{"formula": "tetragonal (P42/nmc) ZrO2 with Sc on 6.25% of the cation sites and compensating vacancies on 1.56% of the O sites", "case": "clamped to the polar phase's (001) plane at 0% biaxial strain, in its own lowest orientation, one quasi-random Zr30Sc2O63 cell", "xc": "r2SCAN+rVV10", "remark": "this method missed its lab check", "energy difference from the polar Pca2_1 film, E − E_film(Pca2_1) [meV per formula unit]": 17.9}
{"formula": "HfO2 in the antipolar orthorhombic phase, space group Pbca (No. 61)", "case": "on a (011) polar-phase template at -1% epitaxial strain, each phase in its own minimum-energy orientation", "xc": "DFT (PBEsol)", "remark": "not checked against measurements", "energy difference from the polar Pca2_1 film, E − E_film(Pca2_1) [meV per formula unit]": -19.2}
{"formula": "HfO2 in the tetragonal P42/nmc phase with 6.25% silicon substitution on the cation sublattice", "case": "ε_xx = ε_yy = +2% referred to the polar phase's (111) plane, this phase's own lowest-energy orientation, one SQS realization, Hf30Si2O64", "xc": "r2SCAN+rVV10", "remark": "this method missed its lab check; the polar phase is strongly distorted; the tetragonal cell is distorted, and is tetragonal only on average", "energy difference from the polar Pca2_1 film, E − E_film(Pca2_1) [meV per formula unit]": -28.9}
{"formula": "Ba-doped antipolar orthorhombic Pbca HfO2 with 3.12% Ba on the cation sites and 1.56% charge-compensating O vacancies on the O sites", "case": "ε_xx = ε_yy = -1% referred to the polar phase's (001) plane, this phase's own lowest-energy orientation, one SQS realization, Hf31BaO63", "xc": "DFT (LDA)", "remark": "not checked against measurements", "energy difference from the polar Pca2_1 film, E − E_film(Pca2_1) [meV per formula unit]": -22.6}